DFT results

| Formula | Symmetry | Theory | Remark | Refractive index | Birefringence δ | expt. |
|---|---|---|---|---|---|---|
| Mg3(BO3)2 | Pnnm | HSE06+D3 | of the electrons alone, at long wavelengths | 1.65 | 0.0206 | refractive index = 1.6527 (at 589 nm, least principal value, 298 K) |
| ZnCr2O4 | Fd-3m | PBEsol+U | of the electrons alone, at long wavelengths, on the crystal relaxed again in that, with a U of 2.8 eV on Cr | 2.29 | 0.000 | - |